Simulation summary

Calculations on tetragonal NaBSe2 [I-42d] with GGA-PBEsol yield a static dielectric constant of 10.1.
Calculations on Ag3SO4F [P-43m] with GGA-PBEsol yield a static dielectric constant of 9.8.